First-principles data

Task: estimate the DFT (r2SCAN) result for Ba3AlSb3 in No. 64.
Answer: net magnetization 0.00 Bohr magnetons per atom

Q: What does DFT (r2SCAN) give for NbBeB in No. 109?
A: The net magnetization is 0.00 Bohr magnetons per atom.

Q: What does DFT (r2SCAN) give for InCrS3 in No. 161 (remark: the magnetic order is undecided)?
A: The net magnetization is 0.60 Bohr magnetons per atom.

Q: What does DFT (r2SCAN) give for Tl2PbSb in No. 129?
A: The net magnetization is 0.00 Bohr magnetons per atom.

Q: What does DFT (r2SCAN) give for Zr3Al2 in No. 136 (remark: the magnetic order is undecided)?
A: The net magnetization is 0.05 Bohr magnetons per atom.

Q: What does BEEF-vdW give for CaCu4Al in No. 65?
A: The net magnetization is 0.00 Bohr magnetons per atom.

Task: estimate the r²SCAN+rVV10 result for Tl3InBrCl3 in No. 160.
Answer: net magnetization 0.00 Bohr magnetons per atom

Q: What does HSE06+D3 give for indium selenoiodide (InSeI) in No. 62?
A: The net magnetization is 0.00 Bohr magnetons per atom.

Q: What does r²SCAN+rVV10 give for K2PdC2 in No. 164?
A: The net magnetization is 0.00 Bohr magnetons per atom.

Task: estimate the DFT (r2SCAN) result for inverse Heusler Fe2RhGe.
Answer: net magnetization 1.36 Bohr magnetons per atom

Task: estimate the DFT (r2SCAN) result for K4MgCr3O12 in No. 147.
Answer: net magnetization 0.00 Bohr magnetons per atom

Task: estimate the r²SCAN+rVV10 result for rubidium hexachloropalladate (Rb2PdCl6) in No. 164.
Answer: net magnetization 0.00 Bohr magnetons per atom

Q: What does DFT (r2SCAN) give for ScRh5Ge3 in No. 176?
A: The net magnetization is 0.00 Bohr magnetons per atom.

Task: estimate the DFT (r2SCAN) result for Li4Zn(CN2)C in No. 187.
Answer: net magnetization 0.00 Bohr magnetons per atom

Task: estimate the DFT (r2SCAN) result for LuYSc2O6 in No. 26.
Answer: net magnetization 0.00 Bohr magnetons per atom

Q: What does DFT (r2SCAN) give for TiBe in No. 63?
A: The net magnetization is 0.32 Bohr magnetons per atom.